Simulation summary

When a short-circuited TiN(111)/Hf0.5Zr0.5O2(100)/TiN(111) heterostructure with Ti-terminated TiN and with Hf0.5Zr0.5O2 in the tetragonal P42/nmc phase (8 cation planes thick, ordered alloy, clamped to the polar phase's lattice, pseudocubic indices, fourfold axis in the plane along the polar phase's long axis, rock-salt TiN strained to fit the film, abrupt single-domain model, at the narrower of its two interfaces) is calculated with r2SCAN+rVV10 (remark: not checked against measurements), the distance from the film's outermost cations to the electrode's first plane is 2.64 Å, the buckling of the electrode's first plane is 0.18 Å, the Bader charge of the nearer half of the electrode is 5.77 e/nm², the mean Bader charge of the film's outermost O is -1.41 e and the greatest height of the film's O beyond its outermost cations is 1.53 Å. We ran ωB97X-D3(BJ) on the gas-phase oxidative addition of SiH2Cl2 to Pt(CH3)2 to form Pt(SiH2Cl)(CH3)2Cl and found that its Hirshfeld charge on the Pt in the product is 0.41 e. When C on the Ge site in zinc blende GeSi (ordered model, neutral) is calculated with r2SCAN + T-matrix and Boltzmann transport (remark: this method missed its lab check; the real, disordered material conducts heat much less well), the threshold defect concentration (lowering the lattice thermal conductivity at 300 K by 10%) is 1.1e+19 cm⁻³ and the threshold defect concentration (lowering the lattice thermal conductivity at 300 K by 50%) is 1.6e+20 cm⁻³. We ran RPBE on rescaled rev-vdW-DF2 geometries on substitutional In at a site 5.2 Å below the Rh(110) surface (remark: the same calculation in rev-vdW-DF2 missed its lab check on pure metals) and found that its substitution energy (In taken from gaseous InH3 minus 3/2 H2, Rh returned to solid Rh) is -1.89 eV. When Eu-doped polar orthorhombic Hf0.5Zr0.5O2 (Pca2₁) with Eu on 18.8% of cation sites and charge-compensating vacancies on 4.69% of O sites (stress-free, one quasi-random Hf13Zr13Eu6O61 cell, single domain, axis 1 the long one and 3 along the polarization as counted from fluorite) is calculated with DFT-PBEsol (remark: not checked against measurements; the polar phase is strongly distorted; a more distorted form of the stress-free polar phase is lower), the piezoelectric constant d33 is -1.6 pm/V, the piezoelectric constant d31 is 3.5 pm/V, the piezoelectric constant d32 is -1.8 pm/V, the piezoelectric constant d15 is 1.5 pm/V, the piezoelectric constant d24 is 11.9 pm/V and the piezoelectric constant d33,f of a clamped film (along c) is -1.26 pm/V. We ran ωB97M-V//ωB97X-D3(BJ) on the vapor-phase conversion of NiCl2 and Al(CH3)3 into Ni(CH3)Cl and Al(CH3)2Cl by exchange of ligands (remark: not checked against measurements) and found that its reaction enthalpy at 298 K is -15.4 kJ/mol, its Gibbs energy of reaction at 100 °C and 1 bar is -26.0 kJ/mol, its Gibbs energy of reaction at 200 °C and 1 bar is -29.2 kJ/mol, its Gibbs energy of reaction at 300 °C and 1 bar is -32.3 kJ/mol and its Gibbs energy of reaction at 400 °C and 1 bar is -35.5 kJ/mol. When the reactant complex of the gas-phase reaction Si(CH3)3(NHSi(CH3)3) + Si(O)(OSiH3)2 → Si(CH3)3(NHSi(OSiH3)2(OSi(CH3)3)) (singlet; second reactant: a molecular model of a silanone, which is an Si=O; surface modeled: silica) is calculated with ωB97X-D3(BJ), the entropy at 298 K and 1 bar relative to the separated reactants is -215.4 J/(mol K) and the total Hirshfeld charge on the first reactant's atoms is 0.41 e. We ran PBE0-D3(BJ) on r2SCAN+rVV10 geometries on one triplet O2 molecule in Si27C18O45H54 model of porous organosilicate glass (SiCOH) with two methyls for every three silicon atoms (at one cell's bottleneck, centred 2.79 Å from the nearest atom of the undisturbed glass, closest contact O to H 2.81 Å) (remark: not checked against measurements; the glass is a bond-switching model; the search can miss sites where the gas takes an electron or reacts; the top is approximate, as no saddle converged) and found that its barrier to permeation (highest point of the easiest path through the glass, relative to the free gas) is -0.12 eV and its barrier to diffusion (highest point of the easiest path through the glass, relative to the lowest site) is 0.06 eV. We ran DFT (r2SCAN) on P6_3mc ZnO with a substitutional Ga_Zn concentration of 5.9×10²⁰ cm⁻³ (1.39% of Zn sites) (periodic array of neutral dopants, at the undoped r2SCAN lattice, no spin-orbit coupling) (remark: not checked against measurements) and found that its Fermi level above the conduction band edge is 0.868 eV. We ran DFT (r2SCAN) on C on the Si site next to Ge on the Si site in alpha-quartz SiO2 (charge 0, C1 symmetry, local vibrational mode: the 3rd highest of 5, in a phonon gap) and found that its share of the mode's kinetic energy (on the defect's C) is 0.54, its share of the mode's kinetic energy (on an O 1.40 Å from the defect's C) is 0.09, its share of the mode's kinetic energy (on an O 1.38 Å from the defect's C) is 0.03 and its angle of the motion from the c axis (for the defect's C) is 35 degrees. We ran rev-vdW-DF2//r2SCAN+rVV10 on the reaction Al* + F* + SiBr4(g) → AlBr* + SiFBr3(g) at a top Al atom (originally bonded to 3 O and 3 F) on fluorinated α-Al2O3(0001), with 15.3 F per nm² (1.37 nm² cell) (remark: not checked against measurements) and found that its reaction energy of the ligand's uptake is 0.92 eV. When H segregated to the Σ3 (112)[1-10] coherent twin STGB in body-centred cubic Mo (interstitial, 1.37 solute atoms per nm²) is calculated with LAK + Landauer transport (remark: the same calculation in r2SCAN missed its lab check on pure metals' clean boundaries), the specific resistance added to the clean boundary's is 0.012 fΩ m², the specific resistance is 0.679 fΩ m², the mean electron reflection probability is 43.9 % and the Landauer conductance per area is 0.6469 ×10¹⁵ S/m².